DFT results

F(ads) on Ru(0001) predosed with O to 3.9 atoms per nm², cell cross-section 1.02 nm^2
functional: rev-vdW-DF2
nearest surface Ru distance from adsorbate F: 1.93 angstrom